When bis(diethylamino)silane adsorbed on SiOCH, modeled as methylated amorphous SiO$_{2}$ with 2.8 Si-CH$_{3}$ and 1.4 OH per nm² (cell footprint 1.45 nm²) is calculated with transition-state theory on rev-vdW-DF2//r²SCAN+rVV10 (remark: not checked against measurements; one patch of a glass that a learned potential made; the slab may have a lower form), the Arrhenius parameter E$_{a}$ of molecular desorption at 250 °C is 0.86 eV, the log10 of the molecular desorption rate constant in s⁻¹ at 150 °C is 9.3, the log10 of the molecular desorption rate constant in s⁻¹ at 250 °C is 11.3 and the log10 of the molecular desorption rate constant in s⁻¹ at 350 °C is 12.6.
When MoO2Cl2 adsorbed on a full inhibitor layer of CF3COOH (bound by CF3COOH + NH2* → C2O2F3* + NH3; 3.4 per nm²) on amorphous Si3N4 with 4.3 NH2 and 4.3 NH per nm² (1.16 nm² cell) is calculated with transition-state theory on ωB97M-V//r²SCAN+rVV10 (remark: not checked against measurements; one patch of a glass that a learned potential made; the slab has a lower form; with estimated vibrations), the Arrhenius parameter E$_{a}$ of molecular desorption at 400 °C is 0.80 eV, the log10 of the molecular desorption rate constant in s⁻¹ at 250 °C is 10.0, the log10 of the molecular desorption rate constant in s⁻¹ at 400 °C is 11.7 and the log10 of the molecular desorption rate constant in s⁻¹ at 550 °C is 12.8.
When tricarbonyl(trimethylenemethane)ruthenium adsorbed on a full inhibitor layer of pentanenitrile (bound by BuCN → C5H8N* + ½ H2; 2.5 per nm²) on clean ruthenium (0001) surface (cell footprint 1.57 nm²) is calculated with transition-state theory on optB88-vdW//r²SCAN+rVV10 (remark: not checked against measurements; with estimated vibrations), the Arrhenius parameter E$_{a}$ of molecular desorption at 250 °C is 0.74 eV, the log10 of the molecular desorption rate constant in s⁻¹ at 150 °C is 8.8, the log10 of the molecular desorption rate constant in s⁻¹ at 250 °C is 10.5 and the log10 of the molecular desorption rate constant in s⁻¹ at 350 °C is 11.6.
We ran transition-state theory on ωB97M-V//r²SCAN+rVV10 on HfCl4 adsorbed on a full inhibitor layer of acetic acid (bound by AcOH + OH* → C2H3O2* + H2O; 5.4 per nm²), less one molecule per cell, on amorphous Al$_{2}$O$_{3}$ surface bearing 7.2 OH groups per nm² (cell footprint 1.11 nm²) (remark: not checked against measurements; one patch of a glass that a learned potential made; the reference layer relaxed to a lower form; the slab has a lower form; with estimated vibrations) and found that its Arrhenius parameter E$_{a}$ of molecular desorption at 250 °C is 1.92 eV, its log10 of the molecular desorption rate constant in s⁻¹ at 150 °C is -4.7, its log10 of the molecular desorption rate constant in s⁻¹ at 250 °C is -0.3 and its log10 of the molecular desorption rate constant in s⁻¹ at 350 °C is 2.6.
When bis(dimethylamino)dimethylsilane adsorbed on amorphous MoO$_{3}$ with 4.1 OH/nm² (model of the native oxide on Mo) (cell footprint 1.46 nm²) is calculated with transition-state theory on rev-vdW-DF2//r²SCAN+rVV10 (remark: not checked against measurements; an electron probably moves on adsorption; one patch of a glass that a learned potential made; the adsorbed molecule is an ion), the Arrhenius parameter E$_{a}$ of molecular desorption at 250 °C is 0.85 eV, the log10 of the molecular desorption rate constant in s⁻¹ at 150 °C is 7.7, the log10 of the molecular desorption rate constant in s⁻¹ at 250 °C is 9.6, the log10 of the molecular desorption rate constant in s⁻¹ at 350 °C is 10.9 and the log10 of the molecular desorption rate constant in s⁻¹ at 450 °C is 11.8.
We ran transition-state theory on rev-vdW-DF2//r²SCAN+rVV10 on NH3 adsorbed on a full inhibitor layer of acetic acid (bound by AcOH → C2H3O2* + ½ H2; 7.4 per nm²) on clean tungsten (110) surface (cell footprint 1.48 nm²) (remark: r2SCAN+rVV10 missed its lab check on layers' densities and losses) and found that its Arrhenius parameter E$_{a}$ of molecular desorption at 250 °C is 0.05 eV, its log10 of the molecular desorption rate constant in s⁻¹ at 150 °C is 12.8, its log10 of the molecular desorption rate constant in s⁻¹ at 250 °C is 12.9, its log10 of the molecular desorption rate constant in s⁻¹ at 350 °C is 13.0 and its log10 of the molecular desorption rate constant in s⁻¹ at 450 °C is 13.0.
We ran transition-state theory on optB88-vdW//r²SCAN+rVV10 on HfI4 adsorbed on a full inhibitor layer of 3-hexyne (bound by hexyne → C6H9* + ½ H2; 2.7 per nm²) on clean copper (111) surface (cell footprint 1.48 nm²) (remark: not checked against measurements; the inhibitors move aside, over an unknown barrier; with estimated vibrations) and found that its Arrhenius parameter E$_{a}$ of molecular desorption at 250 °C is 1.23 eV, its log10 of the molecular desorption rate constant in s⁻¹ at 150 °C is 3.5, its log10 of the molecular desorption rate constant in s⁻¹ at 250 °C is 6.3 and its log10 of the molecular desorption rate constant in s⁻¹ at 350 °C is 8.2.
When H2 adsorbed on a full inhibitor layer of (dimethylamino)trimethylsilane (bound by SiMe3(NMe2) + H* → SiC3H9* + C2H7N; 2.5 per nm²) on amorphous HfO$_{2}$ surface bearing 6.7 OH groups per nm² (cell footprint 1.19 nm²) is calculated with transition-state theory on HSE06-D3(BJ)//r²SCAN+rVV10 (remark: r2SCAN+rVV10 missed its lab check on layers' densities and losses; one patch of a glass that a learned potential made), the Arrhenius parameter E$_{a}$ of molecular desorption at 250 °C is 0.06 eV, the log10 of the molecular desorption rate constant in s⁻¹ at 150 °C is 12.6, the log10 of the molecular desorption rate constant in s⁻¹ at 250 °C is 12.7, the log10 of the molecular desorption rate constant in s⁻¹ at 350 °C is 12.8 and the log10 of the molecular desorption rate constant in s⁻¹ at 450 °C is 12.9.
When MoCl5 adsorbed on a full inhibitor layer of ethanethiol (bound by EtSH → C2H5S* + ½ H2; 5.9 per nm²) on bare Mo(110) (1.54 nm² cell) is calculated with transition-state theory on rev-vdW-DF2//r²SCAN+rVV10 (remark: not checked against measurements; each molecule is taken to wait as the bound ion; the adsorbed precursor is ionized, so this holds only at about one per cell; with estimated vibrations), the Arrhenius parameter E$_{a}$ of molecular desorption at 400 °C is 1.94 eV, the log10 of the molecular desorption rate constant in s⁻¹ at 250 °C is -1.9, the log10 of the molecular desorption rate constant in s⁻¹ at 400 °C is 2.3 and the log10 of the molecular desorption rate constant in s⁻¹ at 550 °C is 4.9.
When bis(cyclopentadienyl)ruthenium adsorbed on hydroxylated m-ZrO$_{2}$($\bar{1}$11) slab carrying 4.5 bridging OH per nm² (cell footprint 1.33 nm²) is calculated with transition-state theory on r²SCAN+rVV10 (remark: not checked against measurements), the Arrhenius parameter E$_{a}$ of molecular desorption at 250 °C is 0.77 eV, the log10 of the attempt frequency for molecular desorption in s⁻¹ at 250 °C is 16.6, the log10 of the molecular desorption rate constant in s⁻¹ at 150 °C is 7.5, the log10 of the molecular desorption rate constant in s⁻¹ at 250 °C is 9.3, the log10 of the molecular desorption rate constant in s⁻¹ at 350 °C is 10.4 and the log10 of the molecular desorption rate constant in s⁻¹ at 450 °C is 11.3.
When H2O adsorbed on a full inhibitor layer of acetic acid (bound by AcOH + OH* → C2H3O2* + H2O; 4.1 per nm²) on amorphous TiO$_{2}$ surface bearing 4.1 OH groups per nm² (cell footprint 1.46 nm²) is calculated with transition-state theory on optB88-vdW//r²SCAN+rVV10 (remark: r2SCAN+rVV10 missed its lab check on layers' densities and losses; includes a rearrangement of the surface; one patch of a glass that a learned potential made), the Arrhenius parameter E$_{a}$ of molecular desorption at 250 °C is 0.63 eV, the log10 of the molecular desorption rate constant in s⁻¹ at 150 °C is 9.9, the log10 of the molecular desorption rate constant in s⁻¹ at 250 °C is 11.3, the log10 of the molecular desorption rate constant in s⁻¹ at 350 °C is 12.3 and the log10 of the molecular desorption rate constant in s⁻¹ at 450 °C is 12.9.
When bis(tert-butylimido)bis(dimethylamido)molybdenum adsorbed on a full inhibitor layer of bis(dimethylamino)dimethylsilane (bound by SiMe2(NMe2)2 → SiC4H12N* + C2H6N*; 1.1 per nm²), less one molecule per cell, on bare (100) face of TiN (cell footprint 1.78 nm²) is calculated with transition-state theory on r²SCAN+rVV10 (remark: not checked against measurements; with estimated vibrations), the Arrhenius parameter E$_{a}$ of molecular desorption at 250 °C is 3.61 eV, the log10 of the attempt frequency for molecular desorption in s⁻¹ at 250 °C is 24.2, the log10 of the molecular desorption rate constant in s⁻¹ at 150 °C is -18.8, the log10 of the molecular desorption rate constant in s⁻¹ at 250 °C is -10.6 and the log10 of the molecular desorption rate constant in s⁻¹ at 350 °C is -5.0.
When Mo(CO)6 adsorbed on amorphous Ta$_{2}$O$_{5}$ surface bearing 4.7 OH groups per nm² (cell footprint 1.27 nm²) is calculated with transition-state theory on HSE06-D3(BJ)//r²SCAN+rVV10 (remark: not checked against measurements; one patch of a glass that a learned potential made; the slab has a lower form), the Arrhenius parameter E$_{a}$ of molecular desorption at 250 °C is 0.88 eV, the log10 of the molecular desorption rate constant in s⁻¹ at 150 °C is 6.7, the log10 of the molecular desorption rate constant in s⁻¹ at 250 °C is 8.7, the log10 of the molecular desorption rate constant in s⁻¹ at 350 °C is 10.1 and the log10 of the molecular desorption rate constant in s⁻¹ at 450 °C is 11.0.